compound, space group, system, method, electronic density of states near the Fermi level (within about 0.2 eV) [states/eV per atom]
Pd5Se (palladium selenide), "C2/m, monoclinic", "(100) surface plane, d_slab = 11.5 Å", GGA-PBEsol, 0.798
Ir2PdSi2, P4/mbm, "(100) surface, 14.0 Å film", mBEEF, 0.417
La2InGe (lanthanum indium germanide), "Amm2, orthorhombic", "(110) surface plane, d_slab = 9.4 Å", r²SCAN+SOC, 0.798
ScAgGe, P-6m2, "(11-20) surface, 6.5 Å film", r²SCAN, 0.528